Computed values

At the the study of adsorption in HSE06+D4 (starting from r2SCAN's structures) level, the (100) face of CaSc2S4 (space group Pnma) shows an adsorption energy of CO by HSE06+D4 of -0.59 eV.

According to the study of adsorption in HSE06+D4 (starting from r2SCAN's structures), the (001) surface of Li2IrO3 (space group P-1) has an adsorption energy of CO by HSE06+D4 of -1.37 eV.